DFT results

Calculations on an H atom (of a hydroxyl; nearest O at 0.970 and 2.76 Å; its O has Zn at 1.98 Å (which has 4 O), Zn at 2.02 Å (4 O), Zn at 2.06 Å (4 O)) at interstitial H (charge -1; as a hydroxyl; nearest metals Zn at 2.5 Å, Zn at 2.5 Å, Zn at 2.6 Å, Zn at 2.6 Å and Zn at 3.1 Å) in amorphous GaZnO_x (Ga/Zn = 1/5) with HSE06 on r²SCAN geometries (remark: such values missed their lab check, which had only other elements; a learned potential made the glass; metals trap two of the electrons, and in HSE06 such forms are almost never as stable as charge +1; includes a lasting rearrangement of the glass) yield a quadrupole coupling C_Q of ²H of 0.289 MHz and a field-gradient asymmetry η of 0.01.
With HSE06 on r²SCAN geometries, we obtain for an H atom (of a hydroxyl; nearest O at 0.978 and 1.89 Å; its O has In at 2.15 Å (which has 5 O), In at 2.18 Å (6 O), In at 2.43 Å (7 O)) at interstitial H (charge +1; as a hydroxyl; nearest metals In at 2.6 Å, In at 2.7 Å, In at 2.8 Å, Ga at 2.8 Å and Zn at 2.9 Å) in a-InGaZnO4 (cooling rate 270 K/ps) (remark: such values missed their lab check, which had only other elements; a learned potential made the glass; includes a lasting rearrangement of the glass) a quadrupole coupling C_Q of ²H of 0.257 MHz and a field-gradient asymmetry η of 0.04.
With LAK on r²SCAN geometries, we obtain for an H atom (neighbours In at 2.00 Å (which has 6 O), In at 2.04 Å (5 O), In at 2.17 Å (5 O); nearest O at 2.66 and 2.72 Å) at an O vacancy holding one H (charge +1; as H on metal; the missing O was bonded to 3 In; nearest metals In at 2.0 Å, In at 2.1 Å, In at 2.2 Å, In at 3.7 Å and In at 3.7 Å) in amorphous In-Ga oxide (In:Ga = 3:1) (remark: such values missed their lab check, which had only other elements; a learned potential made the glass) a quadrupole coupling C_Q of ²H of -0.034 MHz and a field-gradient asymmetry η of 0.43.
Calculations on an H atom (of a hydroxyl; nearest O at 0.984 and 1.85 Å; its O has Ga at 1.85 Å (which has 4 O), In at 2.36 Å (4 O), In at 2.44 Å (5 O)) at interstitial H (charge -1; as a hydroxyl; nearest metals Ga at 2.4 Å, In at 2.7 Å, In at 2.8 Å, Zn at 3.0 Å and In at 3.0 Å) in amorphous 1:1:2 indium-gallium-zinc oxide with LAK on r²SCAN geometries (remark: such values missed their lab check, which had only other elements; a learned potential made the glass; it may ionize in a larger cell; metals trap two of the electrons, and in HSE06 such forms are almost never as stable as charge +1; includes a lasting rearrangement of the glass) yield a quadrupole coupling C_Q of ²H of 0.238 MHz and a field-gradient asymmetry η of 0.08.
Calculations on an H atom (neighbours In at 1.78 Å (which has 4 O), In at 2.28 Å (5 O); nearest O at 2.47 and 2.51 Å) at interstitial H (charge -1; as H on metal; nearest metals In at 1.8 Å, In at 2.3 Å, Zn at 2.4 Å, Zn at 3.0 Å and Zn at 3.1 Å) in amorphous 2:1:1 indium-gallium-zinc oxide with HSE06 on r²SCAN geometries (remark: such values missed their lab check, which had only other elements; a learned potential made the glass; usually not the lowest form at this charge) yield a quadrupole coupling C_Q of ²H of 0.066 MHz and a field-gradient asymmetry η of 0.05.
With DFT (r2SCAN), we obtain for an H atom (neighbours Zn at 1.76 Å (which has 3 O), In at 1.92 Å (4 O), Zn at 1.94 Å (4 O); nearest O at 2.58 and 2.70 Å) at an O vacancy holding one H (charge +1; as H on metal; the missing O was bonded to 1 In and 2 Zn; nearest metals Zn at 1.9 Å, In at 2.0 Å, Zn at 2.0 Å, In at 3.2 Å and Zn at 3.3 Å) in amorphous In-Zn oxide (In:Zn = 1:2) (remark: such values missed their lab check, which had only other elements; a learned potential made the glass) a quadrupole coupling C_Q of ²H of -0.042 MHz and a field-gradient asymmetry η of 0.78.
With LAK on r²SCAN geometries, we obtain for an H atom (neighbours Zn at 1.70 Å (which has 3 O), In at 1.95 Å (5 O); nearest O at 2.56 and 2.70 Å) at an O vacancy holding two H (charge +2; as one H on metal and a hydroxyl; the missing O was bonded to 1 In, 2 Ga and 1 Zn; nearest metals Zn at 1.8 Å, In at 2.0 Å, Ga at 2.4 Å, Ga at 2.8 Å and Ga at 3.2 Å) in amorphous 1:2:1 indium-gallium-zinc oxide (remark: such values missed their lab check, which had only other elements; a learned potential made the glass; includes a lasting rearrangement of the glass) a quadrupole coupling C_Q of ²H of 0.056 MHz and a field-gradient asymmetry η of 0.31.
With DFT (r2SCAN), we obtain for an H atom (of a hydroxyl; nearest O at 0.974 and 2.20 Å; its O has Ga at 2.01 Å (which has 5 O), Ga at 2.07 Å (5 O)) at interstitial H (charge +1; as a hydroxyl; nearest metals Ga at 2.5 Å, Ga at 2.6 Å, Ga at 2.6 Å, Ga at 3.2 Å and Ga at 3.3 Å) in am-Ga2O3 (remark: such values missed their lab check, which had only other elements; a learned potential made the glass) a quadrupole coupling C_Q of ²H of 0.274 MHz and a field-gradient asymmetry η of 0.02.
With LAK on r²SCAN geometries, we obtain for an H atom (neighbours Zn at 1.69 Å (which has 3 O), In at 1.95 Å (4 O); nearest O at 2.68 and 2.75 Å) at an O vacancy holding one H (charge +1; as H on metal; the missing O was bonded to 3 In and 1 Zn; nearest metals Zn at 1.8 Å, In at 2.2 Å, In at 2.4 Å, In at 2.6 Å and In at 3.2 Å) in amorphous 2:1:2 indium-gallium-zinc oxide (remark: such values missed their lab check, which had only other elements; a learned potential made the glass) a quadrupole coupling C_Q of ²H of -0.039 MHz and a field-gradient asymmetry η of 0.85.
Calculations on an H atom (neighbours In at 1.85 Å (which has 4 O), In at 2.00 Å (4 O), In at 2.39 Å (5 O); nearest O at 2.55 and 2.58 Å) at an O vacancy holding one H (charge -1; as H on metal; the missing O was bonded to 4 In; nearest metals In at 1.7 Å, In at 2.2 Å, In at 2.3 Å, In at 2.6 Å and In at 3.7 Å) in amorphous 5:1:6 indium-gallium-zinc oxide with LAK on r²SCAN geometries (remark: such values missed their lab check, which had only other elements; a learned potential made the glass; it may ionize in a larger cell; metals trap two of the electrons, and in HSE06 such forms are almost never as stable as charge +1) yield a quadrupole coupling C_Q of ²H of 0.056 MHz and a field-gradient asymmetry η of 0.24.
With HSE06 on r²SCAN geometries, we obtain for an H atom (of a hydroxyl; nearest O at 1.026 and 1.51 Å; its O has Zn at 2.00 Å (which has 4 O), In at 2.13 Å (6 O), In at 2.22 Å (6 O)) at interstitial H (charge +1; as a hydroxyl; nearest metals Zn at 2.2 Å, Zn at 2.6 Å, In at 2.6 Å, In at 2.7 Å and In at 2.8 Å) in amorphous 4:2:3 indium-gallium-zinc oxide (remark: such values missed their lab check, which had only other elements; a learned potential made the glass) a quadrupole coupling C_Q of ²H of 0.135 MHz and a field-gradient asymmetry η of 0.10.
With LAK on r²SCAN geometries, we obtain for an H atom (of a hydroxyl; nearest O at 0.997 and 1.75 Å; its O has Ga at 1.85 Å (which has 4 O), In at 2.10 Å (5 O)) at interstitial H (charge -1; as a hydroxyl; nearest metals Ga at 2.5 Å, In at 2.7 Å, In at 3.0 Å, In at 3.0 Å and In at 3.3 Å) in amorphous 3:1:1 indium-gallium-zinc oxide (remark: such values missed their lab check, which had only other elements; a learned potential made the glass; it may ionize in a larger cell; metals trap two of the electrons, and in HSE06 such forms are almost never as stable as charge +1; includes a lasting rearrangement of the glass) a quadrupole coupling C_Q of ²H of 0.199 MHz and a field-gradient asymmetry η of 0.12.
Calculations on an H atom (of a hydroxyl; nearest O at 0.997 and 1.69 Å; its O has Ga at 1.83 Å (which has 4 O), Zn at 2.03 Å (4 O)) at interstitial H (charge -1; as a hydroxyl; nearest metals Zn at 2.3 Å, Ga at 2.3 Å, Ga at 2.5 Å, Ga at 3.2 Å and Zn at 3.3 Å) in amorphous GaZnO_x (Ga/Zn = 1/1) with LAK on r²SCAN geometries (remark: such values missed their lab check, which had only other elements; a learned potential made the glass; it may ionize in a larger cell; metals trap two of the electrons, and in HSE06 such forms are almost never as stable as charge +1; includes a lasting rearrangement of the glass) yield a quadrupole coupling C_Q of ²H of 0.196 MHz and a field-gradient asymmetry η of 0.17.
Calculations on an H atom (neighbours In at 1.73 Å (which has 4 O), In at 2.20 Å (5 O); nearest O at 2.26 and 2.60 Å) at interstitial H (charge -1; as H on metal; nearest metals In at 1.7 Å, In at 2.2 Å, Zn at 2.3 Å, Zn at 3.4 Å and In at 3.5 Å) in amorphous 10:1:1 indium-gallium-zinc oxide with LAK on r²SCAN geometries (remark: such values missed their lab check, which had only other elements; a learned potential made the glass; usually not the lowest form at this charge; includes a lasting rearrangement of the glass) yield a quadrupole coupling C_Q of ²H of 0.066 MHz and a field-gradient asymmetry η of 0.17.
Calculations on an H atom (neighbours Zn at 1.58 Å (which has 4 O), Ga at 1.79 Å (4 O); nearest O at 2.38 and 2.43 Å) at interstitial H (charge -1; as H on metal; nearest metals Zn at 1.6 Å, Ga at 1.8 Å, Ga at 2.7 Å, Ga at 3.4 Å and Ga at 3.4 Å) in amorphous 1:4:1 indium-gallium-zinc oxide with DFT (r2SCAN) (remark: such values missed their lab check, which had only other elements; a learned potential made the glass; usually not the lowest form at this charge) yield a quadrupole coupling C_Q of ²H of 0.069 MHz and a field-gradient asymmetry η of 0.36.
Calculations on an H atom (neighbours Zn at 1.66 Å (which has 3 O), Zn at 1.68 Å (4 O); nearest O at 2.66 and 2.73 Å) at an O vacancy holding two H (charge 0; as two H on metals; the missing O was bonded to 2 Ga and 1 Zn; nearest metals Ga at 1.8 Å, Zn at 2.0 Å, Zn at 2.5 Å, Zn at 2.6 Å and Zn at 3.5 Å) in amorphous GaZnO_x (Ga/Zn = 1/2) with LAK on r²SCAN geometries (remark: such values missed their lab check, which had only other elements; a learned potential made the glass; includes a lasting rearrangement of the glass) yield a quadrupole coupling C_Q of ²H of 0.056 MHz and a field-gradient asymmetry η of 0.65.
With HSE06 on r²SCAN geometries, we obtain for an H atom (neighbours Zn at 1.69 Å (which has 3 O), In at 1.84 Å (5 O); nearest O at 2.45 and 2.54 Å) at interstitial H (charge -1; as H on metal; nearest metals Zn at 1.7 Å, In at 1.8 Å, Zn at 2.5 Å, In at 2.8 Å and Zn at 3.3 Å) in amorphous InZnO_x (In/Zn = 1/1) (remark: such values missed their lab check, which had only other elements; a learned potential made the glass; usually not the lowest form at this charge) a quadrupole coupling C_Q of ²H of 0.083 MHz and a field-gradient asymmetry η of 0.05.
With LAK on r²SCAN geometries, we obtain for an H atom (neighbours Zn at 1.72 Å (which has 3 O), Zn at 1.81 Å (4 O), Zn at 1.92 Å (4 O); nearest O at 2.60 and 2.65 Å) at interstitial H (charge -1; as H on metal; nearest metals Zn at 1.7 Å, Zn at 1.8 Å, Zn at 1.9 Å, Ga at 3.1 Å and Ga at 3.5 Å) in amorphous GaZnO_x (Ga/Zn = 2/1) (remark: such values missed their lab check, which had only other elements; a learned potential made the glass; usually not the lowest form at this charge; includes a lasting rearrangement of the glass) a quadrupole coupling C_Q of ²H of 0.048 MHz and a field-gradient asymmetry η of 0.60.
Calculations on an H atom (of a hydroxyl; nearest O at 0.972 and 2.46 Å; its O has In at 2.24 Å (which has 5 O), In at 2.31 Å (6 O), In at 2.44 Å (5 O)) at interstitial H (charge -1; as a hydroxyl; nearest metals In at 2.6 Å, In at 2.7 Å, In at 2.7 Å, In at 3.2 Å and In at 3.2 Å) in am-In2O3 with DFT (r2SCAN) (remark: such values missed their lab check, which had only other elements; a learned potential made the glass; it may ionize in a larger cell; metals trap two of the electrons, and in HSE06 such forms are almost never as stable as charge +1; includes a lasting rearrangement of the glass) yield a quadrupole coupling C_Q of ²H of 0.284 MHz and a field-gradient asymmetry η of 0.03.
Calculations on an H atom (of a hydroxyl; nearest O at 0.997 and 1.73 Å; its O has Ga at 1.87 Å (which has 4 O), Ga at 2.05 Å (5 O)) at interstitial H (charge +1; as a hydroxyl; nearest metals Ga at 2.2 Å, Ga at 2.5 Å, Ga at 2.7 Å, In at 2.8 Å and Ga at 3.3 Å) in amorphous In-Ga-Zn oxide (In:Ga:Zn = 2:2:1) with DFT (r2SCAN) (remark: such values missed their lab check, which had only other elements; a learned potential made the glass) yield a quadrupole coupling C_Q of ²H of 0.205 MHz and a field-gradient asymmetry η of 0.08.
Calculations on an H atom (of a hydroxyl; nearest O at 0.975 and 1.86 Å; its O has Zn at 2.05 Å (which has 5 O), In at 2.16 Å (6 O), In at 2.63 Å (6 O)) at interstitial H (charge +1; as a hydroxyl; nearest metals Zn at 2.4 Å, Ga at 2.5 Å, In at 2.6 Å, In at 2.9 Å and Ga at 3.0 Å) in amorphous In-Ga-Zn oxide (In:Ga:Zn = 3:2:1) with DFT (r2SCAN) (remark: such values missed their lab check, which had only other elements; a learned potential made the glass) yield a quadrupole coupling C_Q of ²H of 0.261 MHz and a field-gradient asymmetry η of 0.05.
With LAK on r²SCAN geometries, we obtain for an H atom (of a hydroxyl; nearest O at 1.024 and 1.54 Å; its O has Zn at 1.97 Å (which has 3 O), In at 2.15 Å (6 O), In at 2.35 Å (5 O)) at an O vacancy holding two H (charge +2; as one H on metal and a hydroxyl; the missing O was bonded to 1 In, 1 Ga and 2 Zn; nearest metals Zn at 1.7 Å, Ga at 2.0 Å, Zn at 2.1 Å, In at 3.0 Å and Ga at 3.4 Å) in amorphous In-Ga-Zn oxide (In:Ga:Zn = 3:1:2) (remark: such values missed their lab check, which had only other elements; a learned potential made the glass; includes a lasting rearrangement of the glass) a quadrupole coupling C_Q of ²H of 0.136 MHz and a field-gradient asymmetry η of 0.07.
With LAK on r²SCAN geometries, we obtain for an H atom (neighbours In at 1.76 Å (which has 4 O), Zn at 1.93 Å (3 O); nearest O at 2.41 and 2.43 Å) at an O vacancy holding one H (charge -1; as H on metal; the missing O was bonded to 2 In, 1 Ga and 1 Zn; nearest metals In at 2.0 Å, Zn at 2.0 Å, Ga at 2.5 Å, In at 2.6 Å and Zn at 3.1 Å) in amorphous 1:3:6 indium-gallium-zinc oxide (remark: such values missed their lab check, which had only other elements; a learned potential made the glass; the structure isn't a minimum in HSE06; metals trap two of the electrons, and in HSE06 such forms are almost never as stable as charge +1; includes a lasting rearrangement of the glass) a quadrupole coupling C_Q of ²H of 0.064 MHz and a field-gradient asymmetry η of 0.13.
With LAK on r²SCAN geometries, we obtain for an H atom (of a hydroxyl; nearest O at 1.023 and 1.48 Å; its O has Zn at 2.04 Å (which has 4 O), In at 2.15 Å (6 O), In at 2.18 Å (6 O)) at interstitial H (charge -1; as a hydroxyl; nearest metals In at 2.4 Å, Zn at 2.6 Å, In at 2.8 Å, In at 2.8 Å and In at 3.1 Å) in amorphous 4:1:1 indium-gallium-zinc oxide (remark: such values missed their lab check, which had only other elements; a learned potential made the glass; metals trap two of the electrons, and in HSE06 such forms are almost never as stable as charge +1; includes a lasting rearrangement of the glass) a quadrupole coupling C_Q of ²H of 0.146 MHz and a field-gradient asymmetry η of 0.05.